First-principles data

- Bi$_4$Y$_5$Se (001) surface (No. 87), Bi4Y5Se termination above Bi4Y5Se: r2SCAN+rVV10 Δz of surface Se (positive away from the slab center) -0.16 angstrom, Δz of surface Y (positive away from the slab center) -0.20 angstrom, Δz of surface Bi (positive away from the slab center) 0.24 angstrom